{"compound": "free-standing ZrO₂ slab (parent phase: tetragonal P42/nmc, orientation: (101), cation layers: 6)", "system": "indexed on a 3.6 × 3.6 × 5.2 Å cell, bare, doped with 2 Y for Zr and 1 O vacancy per 45 Å² cell, dopants in the outermost cation layer", "method": "one-shot HSE06 on r2SCAN+rVV10 orbitals and geometries", "remark": "the same calculation in r2SCAN+rVV10 missed its lab check; the doped film is only metastable with the dopants in the middle", "E_seg (vs. film center, negative = favorable) [eV per Y]": -0.528}
{"compound": "M-phase (P21/c) HfO₂ (001) film with 6 layers of metal ions and vacuum on both sides", "system": "2×1 cell, bare, doped with 2 Y for Hf and 1 O vacancy per 53 Å² cell, dopants in the outermost cation layer", "method": "one-shot HSE06 on r2SCAN+rVV10 orbitals and geometries", "remark": "the same calculation in r2SCAN+rVV10 missed its lab check; the doped film is only metastable with the dopants in the middle", "E_seg (vs. film center, negative = favorable) [eV per Y]": -0.945}
{"compound": "unsupported 7-cation-layer slab model of the (0001) surface of α-Al₂O₃ (corundum, R3̄c)", "system": "indexed on a 4.8 × 4.8 × 13.0 Å cell, 2×2 cell, bare, doped with 1 Y for Al per 78 Å² cell, dopants in the outermost cation layer", "method": "one-shot HSE06 on r2SCAN+rVV10 orbitals and geometries", "remark": "the same calculation in r2SCAN+rVV10 missed its lab check", "E_seg (vs. film center, negative = favorable) [eV per Y]": -1.966}
{"compound": "slab model of the orthorhombic Pca21 Hf₀.₅Zr₀.₅O₂ (100) surface (free-standing, 6 cation layers)", "system": "polar axis c, Hf and Zr in alternate planes, 1×2 cell, bare, doped with 2 Y for Hf and 1 O vacancy per 51 Å² cell, dopants in the second cation layer at the face with the lower vacuum level before doping", "method": "r2SCAN on r2SCAN+rVV10 geometries", "remark": "the same calculation in r2SCAN+rVV10 missed its lab check; the doped film is only metastable; the doped film is only metastable with the dopants in the middle", "E_seg (vs. film center, negative = favorable) [eV per Y]": -0.041}